Measurements on In0.5Al0.5N (alloy, wurtzite, P63mc) find an optical gap of 2.56 eV (film, sputtered on sapphire, degenerate n-type 10^20-10^21 cm-3, Burstein-Moss shifted). Within HSE06@PBE, ordered In0.5Al0.5N (Pna21) is found to have a calculated minimum direct band gap of 2.743 eV.
Experimentally, bulk RbF (cubic NaCl, Fm-3m) has a band gap of 10.0 eV. Within HSE06@PBE, rock-salt rubidium fluoride(001) (11.5 Å thick layer) is found to have a calculated minimum direct band gap of 6.845 eV.
A (110) slab of SrCa2F6 (parent-cubic {111} orientation, thickness of about 10 Å, with replacement of the outermost fluorine by hydrogen) was studied in PBE0@PBE, where its calculated minimum direct band gap equals 6.286 eV.
The (110) surface of SrCaPBr (P4/mmm) (12.3 Å film) was studied in PBEsol+D3(BJ), where its calculated minimum direct band gap equals 0.428 eV.
Within PBE0, ordered Al0.5Ga0.5N(100) (P-4m2) (7.9 Å thick layer) is found to have a calculated minimum direct band gap of 4.096 eV.
The (100) surface of MgZn4S5 (Imm2) (3.8 Å film) was studied in HSE06@PBE, where its calculated minimum direct band gap equals 4.137 eV.
NaLiY2Se4 (C2/m) was studied in DFT-PBEsol, where its calculated minimum direct band gap equals 1.767 eV.
InGaAlAs3(11-20) (P3m1) (8.3 Å thick layer) was studied in hybrid DFT (HSE06), where its calculated minimum direct band gap equals 1.851 eV.